DFT results

a free-standing (-111) slab of monoclinic (P21/c) ZrO2 with 6 cation layers (with 2 H2O taken up on each face, doped with 1 La for Zr and 1 interstitial H per 44 Å² cell, dopants in the outermost cation layer) was studied in one-shot HSE06 on r2SCAN+rVV10 orbitals and geometries (remark: not checked against measurements), where its E_sol (from H2O and hexagonal La2O3, releasing m-ZrO2) equals -0.679 eV per La.